Computed values

Within PBE0-D3(BJ)/SMD//B3LYP-D4 with no outer waters, C2H3O2⁻ binding to [Bi(H2O)8]³⁺ in water to give [Bi(C2H3O2)(H2O)6]²⁺ with release of 2 H2O (ligand, in any protonation state: acetate) (remark: the same calculation in ωB97M-V/SMD missed its lab check; the method's mean absolute error on like measurements is 8.8 log units) is found to have a log10 of the stability constant at 25 °C of 12.3.
2L-ZrSe2 (antiparallel, AbC AcB → AbC BaC sliding) (anion sites in capitals, lowest plane first, at a biaxial strain of +2%) was studied in optB86b-vdW (remark: not checked against measurements; sensitive to the choice of valence shells), where its interlayer binding energy equals 20.63 meV/Å², its sliding barrier ΔE equals 13.57 meV per unit cell, its activation energy per unit area for layer sliding equals 1.064 meV/Å² and its peak interlayer shear stress τ_max equals 242 MPa.